Simulation summary

yttrium aluminum nitride YAl₃N₄ in Pm3̄m; GGA-PBEsol; enthalpy of formation: -1.05 eV atom⁻¹
FeRuAl₆ intermetallic in Pmn2₁; HSE; enthalpy of formation: -0.37 eV atom⁻¹
Ru₄Cu₃Al₇ intermetallic in P4/mmm; PET-OMat-S (machine-learned potential); enthalpy of formation: -0.54 eV atom⁻¹
lanthanum gallium nitride LaGaN₂ in P3₁21; LAK (remark: doubtful: it includes the strain energy of another functional's geometry); enthalpy of formation: -1.10 eV atom⁻¹
LiCl2 in P-1; HSE (remark: doubtful: it includes the strain energy of another functional's geometry); enthalpy of formation: -1.28 eV atom⁻¹
Mg₄Te₃SO₁₆ in P4̄3m; SevenNet-l3i5 (machine-learned potential); enthalpy of formation: -1.50 eV atom⁻¹
Li2Cu2In8As3PS8 in Pm; GGA-PBEsol; enthalpy of formation: -0.52 eV atom⁻¹
Sc2TiRu3Si3 in Amm2; r²SCAN; enthalpy of formation: -0.96 eV atom⁻¹
CaPtZn3 in Cmcm; r²SCAN; enthalpy of formation: -0.52 eV atom⁻¹
Ag2GaBO4 in I-4; HSE; enthalpy of formation: -1.38 eV atom⁻¹
NaBH₃ in P1̄; TM (remark: doubtful: it includes the strain energy of another functional's geometry); enthalpy of formation: -0.34 eV atom⁻¹
In2Ge2O7 in Fd-3m; GGA-PBEsol; enthalpy of formation: -1.75 eV atom⁻¹
calcium zinc germanide Ca₅Zn₄Ge in P4/mmm; GGA-PBEsol; enthalpy of formation: -0.28 eV atom⁻¹
Ba₂Sr₂P₂O in I4/mmm; WC (remark: doubtful: it includes the strain energy of another functional's geometry); enthalpy of formation: -1.61 eV atom⁻¹
Sc₄Hf₃TiIr₆ intermetallic in Cm; r²SCAN; enthalpy of formation: -1.05 eV atom⁻¹
GaB4As5 in Imm2; WC (remark: doubtful: it includes the strain energy of another functional's geometry); enthalpy of formation: 0.00 eV atom⁻¹
HgZn₄Se₂Te₃ in R3m; GGA-PBEsol; enthalpy of formation: -0.39 eV atom⁻¹
BaBF₅ in Pmn2₁; r²SCAN; enthalpy of formation: -3.65 eV atom⁻¹
hexagonal barium titanate; vdW-DF-C09 (remark: doubtful: it includes the strain energy of another functional's geometry); enthalpy of formation: -3.61 eV atom⁻¹ [experiment: BaTiO3 (P4mm): formation enthalpy = -394.8 kcal/mol]
Ga2PBi in I-42d; HSE (remark: doubtful: it includes the strain energy of another functional's geometry); enthalpy of formation: -0.22 eV atom⁻¹
VPt₃S₄Se₄ in Pm, two-dimensional structure, 1 layer; rVV10; enthalpy of formation: -0.35 eV atom⁻¹
Al₅PSb₄ in R3m; r²SCAN; enthalpy of formation: -0.31 eV atom⁻¹
aluminum niobate (AlNbO₄) in C2/c; HSE; enthalpy of formation: -2.85 eV atom⁻¹
AgPbAsS3 in P21/c; HSE; enthalpy of formation: -0.30 eV atom⁻¹
In4Al4Se7S in Pm; rev-vdW-DF2; enthalpy of formation: -0.67 eV atom⁻¹
MgCd₃Zn₂Te₅Se in Cm; r²SCAN; enthalpy of formation: -0.65 eV atom⁻¹
La4RhPd in P4/mcc; r²SCAN+SOC (remark: doubtful: it includes the strain energy of another functional's geometry); enthalpy of formation: -0.52 eV atom⁻¹
PbI2 in P3m1, sheet, 1 layer; r²SCAN+rVV10; enthalpy of formation: -0.94 eV atom⁻¹
Ba₂MgS₂I₂ in I4/mmm; r²SCAN+rVV10+SOC (remark: doubtful: it includes the strain energy of another functional's geometry); enthalpy of formation: -2.24 eV atom⁻¹
AuCuSnBi intermetallic in P3m1; PET-MAD-S 1.6 (machine-learned potential); enthalpy of formation: -0.01 eV atom⁻¹
BaSb₂Al₂O₇ in R32; HSE; enthalpy of formation: -2.45 eV atom⁻¹
scandium silver aluminum germanide Sc₃AgAl₃Ge₂ in P6̄2m; r²SCAN+D3(BJ); enthalpy of formation: -0.64 eV atom⁻¹